First-principles data

Q: What does r2SCAN+rVV10 give for Zr₃AuS in Cmcm, #63?
A: The ρ is 8.34 g/cc, the decomposition energy (negative if stable) is 2 meV/atom, the cohesive energy per atom is 5.96 eV atom⁻¹ and the DOS at E_F is 0.86 per eV per atom.

Task: estimate the r2SCAN+rVV10 result for CdAlAsSe in Pmm2, #25.
Answer: ρ 4.82 g/cc, decomposition energy (negative if stable) 63 meV/atom and cohesive energy per atom 3.31 eV atom⁻¹

As measured, Zr2Ni (I4/mcm) has a density of 7.234 g/cm³ (single crystal, 293 K).
Q: What does DFT-r2SCAN give for CuAl2-type Zr₂Ni?
A: The ρ is 7.29 g/cc, the decomposition energy (negative if stable) is -1 meV/atom, the cohesive energy per atom is 5.65 eV atom⁻¹ and the DOS at E_F is 0.95 per eV per atom.

In the lab, NaSbO3 (R-3) shows a density of 4.82 g/cm³ (brizziite, specific gravity).
Task: estimate the DFT-r2SCAN result for ilmenite NaSbO₃ in R3̄, #148.
Answer: ρ 4.94 g/cc, decomposition energy (negative if stable) -86 meV/atom and cohesive energy per atom 4.22 eV atom⁻¹

Q: What does r2SCAN+D4 give for Bi₂Se in P3̄m1, #164?
A: The ρ is 8.58 g/cc, the decomposition energy (negative if stable) is 7 meV/atom and the DOS at E_F is 0.05 per eV per atom.

Q: What does r2SCAN+rVV10 give for Ti₅Bi in P6̄2m, #189?
A: The ρ is 6.82 g/cc, the decomposition energy (negative if stable) is 108 meV/atom, the cohesive energy per atom is 4.54 eV atom⁻¹ and the DOS at E_F is 0.98 per eV per atom.

When ZnGeP2 (I-42d) is measured, the density is 4.175 g/cm³ (chalcopyrite).
Task: estimate the DFT-r2SCAN result for chalcopyrite ZnGeP₂ in I4̄2d, #122.
Answer: ρ 4.17 g/cc, decomposition energy (negative if stable) -42 meV/atom and cohesive energy per atom 3.32 eV atom⁻¹

Task: estimate the r2SCAN+rVV10 result for Sr₄Nb₃O₁₀ in I4/mmm, #139.
Answer: ρ 5.65 g/cc, decomposition energy (negative if stable) 8 meV/atom, cohesive energy per atom 6.47 eV atom⁻¹ and DOS at E_F 0.24 per eV per atom

Q: What does DFT-r2SCAN give for ThPd in Cmcm, #63?
A: The ρ is 11.38 g/cc, the decomposition energy (negative if stable) is 6 meV/atom, the cohesive energy per atom is 5.78 eV atom⁻¹ and the DOS at E_F is 0.76 per eV per atom.

Task: estimate the DFT-r2SCAN result for Bi₅Ir₂O₁₂ in C2/m, #12.
Answer: ρ 9.79 g/cc, decomposition energy (negative if stable) 47 meV/atom, cohesive energy per atom 4.27 eV atom⁻¹ and DOS at E_F 0.24 per eV per atom

Task: estimate the r2SCAN+rVV10 result for Sc7Ga2Te2 in Imm2.
Answer: ρ 4.75 g/cc, decomposition energy (negative if stable) 20 meV/atom, cohesive energy per atom 4.50 eV atom⁻¹ and DOS at E_F 0.59 per eV per atom

Task: estimate the r2SCAN+rVV10 result for NbNi₈ in I4/mmm, #139.
Answer: ρ 9.39 g/cc, decomposition energy (negative if stable) 29 meV/atom, cohesive energy per atom 5.21 eV atom⁻¹ and DOS at E_F 1.08 per eV per atom

Task: estimate the DFT-r2SCAN result for Li₂Pd₂Ge in R3̄m, #166.
Answer: ρ 7.18 g/cc, decomposition energy (negative if stable) 23 meV/atom, cohesive energy per atom 3.59 eV atom⁻¹ and DOS at E_F 0.29 per eV per atom

Q: What does DFT-r2SCAN give for Y3MgAl in Cmcm?
A: The ρ is 3.92 g/cc, the decomposition energy (negative if stable) is 13 meV/atom, the cohesive energy per atom is 3.77 eV atom⁻¹ and the DOS at E_F is 0.58 per eV per atom.

Q: What does DFT-PBEsol give for Sc₅Al₄ in P6₃/mcm, #193?
A: The ρ is 3.09 g/cc, the decomposition energy (negative if stable) is 47 meV/atom and the DOS at E_F is 1.01 per eV per atom.

Q: What does r2SCAN+U give for Li2CoO2F in P-3m1?
A: The ρ is 4.31 g/cc and the decomposition energy (negative if stable) is 0 meV/atom.

Task: estimate the DFT-r2SCAN result for Mn₃Al₄ in Immm, #71.
Answer: ρ 4.49 g/cc, decomposition energy (negative if stable) 121 meV/atom, cohesive energy per atom 3.62 eV atom⁻¹ and DOS at E_F 0.53 per eV per atom

Task: estimate the DFT-r2SCAN result for NdCu₄Be in P6̄m2, #187.
Answer: ρ 7.73 g/cc, decomposition energy (negative if stable) 46 meV/atom and DOS at E_F 0.62 per eV per atom

Q: What does DFT-r2SCAN give for Sc7Au2Te2 in Imm2?
A: The ρ is 6.31 g/cc, the decomposition energy (negative if stable) is 27 meV/atom, the cohesive energy per atom is 4.46 eV atom⁻¹ and the DOS at E_F is 0.79 per eV per atom.

Task: estimate the r2SCAN+rVV10 result for In4SnSe4 in Pa-3.
Answer: ρ 5.70 g/cc, decomposition energy (negative if stable) -17 meV/atom and cohesive energy per atom 3.36 eV atom⁻¹

Q: What does DFT-r2SCAN give for ScTaN2 in P63/mmc?
A: The ρ is 9.84 g/cc, the decomposition energy (negative if stable) is -77 meV/atom, the cohesive energy per atom is 7.23 eV atom⁻¹ and the DOS at E_F is 0.01 per eV per atom.

Task: estimate the r2SCAN+rVV10 result for Cs₂Se₃ in Cmc2₁, #36.
Answer: ρ 4.51 g/cc, decomposition energy (negative if stable) -35 meV/atom and cohesive energy per atom 2.95 eV atom⁻¹

Q: What does DFT-r2SCAN give for TiTaMo in C2/m, #12?
A: The ρ is 10.76 g/cc, the decomposition energy (negative if stable) is 6 meV/atom, the cohesive energy per atom is 6.19 eV atom⁻¹ and the DOS at E_F is 0.90 per eV per atom.

Q: What does DFT-r2SCAN give for NbNi₅Cu₂ in I4/mmm, #139?
A: The ρ is 9.19 g/cc, the decomposition energy (negative if stable) is 200 meV/atom, the cohesive energy per atom is 4.61 eV atom⁻¹ and the DOS at E_F is 0.72 per eV per atom.

Task: estimate the DFT-r2SCAN result for Ni₅Ru₂ in C2/c, #15.
Answer: ρ 10.26 g/cc, decomposition energy (negative if stable) 127 meV/atom, cohesive energy per atom 5.00 eV atom⁻¹ and DOS at E_F 1.52 per eV per atom

Q: What does r2SCAN+rVV10 give for CaGaGeH in P3m1?
A: The ρ is 4.42 g/cc, the decomposition energy (negative if stable) is -23 meV/atom and the cohesive energy per atom is 3.46 eV atom⁻¹.

Q: What does DFT-r2SCAN give for Au₄(SO₄)Te in P2₁3, #198?
A: The ρ is 10.08 g/cc, the decomposition energy (negative if stable) is 218 meV/atom and the cohesive energy per atom is 3.51 eV atom⁻¹.

Task: estimate the r2SCAN+rVV10 result for RbAuTe2 in P4/mbm.
Answer: ρ 6.38 g/cc, decomposition energy (negative if stable) -19 meV/atom and cohesive energy per atom 2.98 eV atom⁻¹

Experimentally, LiGeTe2 (triclinic) has a density of 4.9 g/cm³ (X-ray density).
Q: What does DFT-r2SCAN give for LiGeTe₂ in P1̄, #2?
A: The ρ is 4.73 g/cc, the decomposition energy (negative if stable) is -15 meV/atom and the cohesive energy per atom is 2.99 eV atom⁻¹.

Task: estimate the r2SCAN+rVV10 result for Cu3SbSe3 in P212121.
Answer: ρ 6.22 g/cc, decomposition energy (negative if stable) 36 meV/atom and cohesive energy per atom 3.50 eV atom⁻¹

Task: estimate the r2SCAN+rVV10 result for NbSe₂I₂ in C2/m, #12.
Answer: ρ 5.54 g/cc, decomposition energy (negative if stable) -27 meV/atom and cohesive energy per atom 3.69 eV atom⁻¹

Q: What does DFT-r2SCAN give for antiperovskite La₃InO in Pm3̄m, #221?
A: The ρ is 6.91 g/cc, the decomposition energy (negative if stable) is -64 meV/atom, the cohesive energy per atom is 5.00 eV atom⁻¹ and the DOS at E_F is 0.53 per eV per atom.